Calculated properties

In2NP [P3m1], biaxial ε∥ = +1.5%, (0001) plane / SevenNet-0+D3(BJ) (machine-learned potential) (remark: without LO-TO splitting) / highest zone-center phonon frequency: 472 cm-1
TlAuBr4 [C2/m], biaxial ε∥ = -1.5%, (010) plane / r2SCAN+rVV10 / lattice constant a: 7.609 Å / lattice constant b: 12.97 Å / lattice constant c: 4.094 Å / density: 6.293 g/cm³ / mean distance to the nearest neighbour: 2.602 Å / shortest distance from Au to its first shell of neighbours: 2.451 Å